{"formula": "RuPoBr6", "sg": "C2", "xc": "r²SCAN+rVV10", "net spin moment [Bohr magnetons per atom]": 0.0}
{"formula": "Pd2CoSi", "sg": "Pnma", "xc": "DFT (r2SCAN)", "net spin moment [Bohr magnetons per atom]": 0.0}
{"formula": "Th3Mn9Fe2B4", "sg": "P6/mmm", "xc": "DFT (r2SCAN)", "net spin moment [Bohr magnetons per atom]": 1.5}
{"formula": "LaBiSnO6", "sg": "P2/c", "xc": "r²SCAN+rVV10", "net spin moment [Bohr magnetons per atom]": 0.0}
{"formula": "Mn4CuAl4Ge", "sg": "P4/m", "xc": "DFT (r2SCAN)", "net spin moment [Bohr magnetons per atom]": 0.0}
{"formula": "In2Ge3Sb2", "sg": "Imm2", "xc": "r²SCAN+rVV10", "net spin moment [Bohr magnetons per atom]": 0.0}
{"formula": "Ta5Ge", "sg": "Cm", "xc": "DFT (r2SCAN)", "net spin moment [Bohr magnetons per atom]": 0.0}
{"formula": "Fe3N3H2", "sg": "P-1", "xc": "DFT (r2SCAN)", "net spin moment [Bohr magnetons per atom]": 0.0}
{"formula": "VCr3Si8", "sg": "P4/mmm", "xc": "DFT (r2SCAN)", "net spin moment [Bohr magnetons per atom]": 0.1}
{"formula": "MgMoF8", "sg": "P-421m", "xc": "r²SCAN+rVV10", "net spin moment [Bohr magnetons per atom]": 0.0}
{"formula": "Mo3CrRh11Pt", "sg": "Amm2", "xc": "DFT (PBEsol)", "remark": "the magnetic order is undecided", "net spin moment [Bohr magnetons per atom]": 0.0}
{"formula": "TiTaMn4", "sg": "P6_3mc", "xc": "DFT (PBEsol)", "net spin moment [Bohr magnetons per atom]": 0.0}